First-principles data

- KTlWF6 in P-31c: r2SCAN+U average Bader charge of K 0.91 e, average Bader charge of Tl 0.92 e, average Bader charge of W 2.73 e, average Bader charge of F -0.76 e
- Ca2Ga5Al3 in P-4m2: r2SCAN average Bader charge of Ca 1.40 e, average Bader charge of Ga -0.72 e, average Bader charge of Al 0.27 e
- Ni6SnAs in P4/mmm: r2SCAN average Bader charge of Ni -0.07 e, average Bader charge of Sn 0.57 e, average Bader charge of As -0.16 e
- Ba2Co9O14 in R-3: r2SCAN+U average Bader charge of Ba 1.61 e, average Bader charge of Co 1.45 e, average Bader charge of O -1.16 e
- LaHfIr2Zn in I-4m2: r2SCAN average Bader charge of La 1.57 e, average Bader charge of Hf 1.59 e, average Bader charge of Ir -1.63 e, average Bader charge of Zn 0.10 e
- Ag3PtCl2F6 in C2/m: r2SCAN average Bader charge of Ag 0.84 e, average Bader charge of Pt 2.03 e, average Bader charge of Cl -0.46 e, average Bader charge of F -0.61 e
- BaAg2Zn3 in P6/mmm: r2SCAN average Bader charge of Ba 1.19 e, average Bader charge of Ag -0.47 e, average Bader charge of Zn -0.09 e
- Pt6Cu5B in Immm: r2SCAN average Bader charge of Pt -0.38 e, average Bader charge of Cu 0.38 e, average Bader charge of B 0.37 e
- C7H6N4O4 in P-1: r2SCAN+rVV10 average Bader charge of C 0.17 e, average Bader charge of H 0.25 e, average Bader charge of O -0.50 e, average Bader charge of N -0.17 e
- GdRu2Ge2 in I4/mmm: r2SCAN average Bader charge of Gd 1.67 e, average Bader charge of Ru -0.64 e, average Bader charge of Ge -0.19 e
- Sr4Te2SeS in P2/m: r2SCAN+rVV10 average Bader charge of Sr 1.50 e, average Bader charge of Te -1.46 e, average Bader charge of Se -1.51 e, average Bader charge of S -1.55 e
- La4CeN5 in I4: r2SCAN average Bader charge of La 1.75 e, average Bader charge of Ce 1.91 e, average Bader charge of N -1.78 e
- Mg4PdAg2 in R-3m: r2SCAN average Bader charge of Mg 1.50 e, average Bader charge of Pd -1.88 e, average Bader charge of Ag -2.07 e
- NiRhGa2 in P4/mmm: r2SCAN average Bader charge of Ni -0.32 e, average Bader charge of Rh -0.70 e, average Bader charge of Ga 0.51 e
- MgZr2Rh in P4mm: r2SCAN average Bader charge of Mg 1.42 e, average Bader charge of Zr 0.33 e, average Bader charge of Rh -2.07 e
- SmNiO3 in Pnma: r2SCAN+U average Bader charge of Sm 2.21 e, average Bader charge of Ni 1.43 e, average Bader charge of O -1.22 e
- Sr2Pt4In3Sb in P-4m2: r2SCAN average Bader charge of Sr 1.47 e, average Bader charge of Pt -1.22 e, average Bader charge of In 0.57 e, average Bader charge of Sb 0.24 e
- LaMnSi in P4/nmm: r2SCAN average Bader charge of La 1.15 e, average Bader charge of Mn 0.36 e, average Bader charge of Si -1.51 e
- Cu2O in Imma: r2SCAN average Bader charge of Cu 0.57 e, average Bader charge of O -1.14 e
- LaGaSi in P63/mmc: r2SCAN average Bader charge of La 1.38 e, average Bader charge of Ga -0.51 e, average Bader charge of Si -0.87 e
- Sr2AmRuO6 in P21/c: r2SCAN average Bader charge of Sr 1.62 e, average Bader charge of Am 2.18 e, average Bader charge of Ru 1.93 e, average Bader charge of O -1.22 e
- K2NaTlAs2 in Ibam: r2SCAN+rVV10 average Bader charge of K 0.76 e, average Bader charge of Na 0.79 e, average Bader charge of Tl 0.23 e, average Bader charge of As -1.27 e
- CrHfSe4 in P2/m: r2SCAN+rVV10 average Bader charge of Cr 1.23 e, average Bader charge of Hf 2.03 e, average Bader charge of Se -0.81 e
- CaEu2ReO6 in P21/c: r2SCAN average Bader charge of Ca 1.55 e, average Bader charge of Eu 1.81 e, average Bader charge of Re 2.59 e, average Bader charge of O -1.29 e
- HgSiF6 in R-3: r2SCAN average Bader charge of Hg 1.46 e, average Bader charge of Si 3.42 e, average Bader charge of F -0.81 e
- Zr3C2As in P63/mmc: r2SCAN average Bader charge of Zr 1.87 e, average Bader charge of C -2.11 e, average Bader charge of As -1.40 e
- GdRu3B2 in P6/mmm: r2SCAN average Bader charge of Gd 1.51 e, average Bader charge of Ru -0.30 e, average Bader charge of B -0.31 e
- YAgBr4 in C2/m: r2SCAN+rVV10 average Bader charge of Ag 0.51 e, average Bader charge of Y 2.09 e, average Bader charge of Br -0.65 e
- RbNpSbO6 in Imma: r2SCAN+U average Bader charge of Rb 0.92 e, average Bader charge of Np 2.90 e, average Bader charge of Sb 3.12 e, average Bader charge of O -1.16 e
- Ca2MgAu3Ge4 in P-4m2: r2SCAN average Bader charge of Ca 1.45 e, average Bader charge of Mg 1.58 e, average Bader charge of Au -1.06 e, average Bader charge of Ge -0.32 e
- Y3Mg3Rh2Pt in P-62m: r2SCAN average Bader charge of Y 1.59 e, average Bader charge of Mg 1.42 e, average Bader charge of Rh -2.78 e, average Bader charge of Pt -3.46 e
- YMnNiSi2 in I-4m2: r2SCAN average Bader charge of Y 1.70 e, average Bader charge of Mn 0.36 e, average Bader charge of Ni -0.51 e, average Bader charge of Si -0.78 e